Calculations on N replacing O, with added H, close to the interface of the a-SiO2/a-InGaZnO4 heterostructure, model no. 2 (1.5 Å into the a-InGaZnO4 from interface 1) with HISS (remark: one site in one model; the passivant doesn't stay bonded at the defect; a nearby site is lower; a lower state of another sort isn't counted; includes a wider rearrangement of the stack; an unsure charge correction; its depth differs with its charge; the same calculation in HSE06 missed its lab check) yield a +6/+5 trap level above the valence band edge of amorphous InGaZnO4 of 1.79 eV and a +6/0 trap level above the valence band edge of amorphous InGaZnO4 of 2.05 eV.